Simulation summary

According to HSE06 hybrid DFT, orthorhombic Ga<sub>2</sub>Al<sub>2</sub>In<sub>3</sub>P<sub>7</sub> (Imm2) has a calculated band gap of 2.24 eV.